Calculated properties

- ordered Zr0.75Ti0.25N (space group Cmmm): r2SCAN E_f -1.90 eV per atom
- fluorite-type silica: MACE-MPA-0 (machine-learned potential) energy relative to the rutile phase 953.0 meV atom⁻¹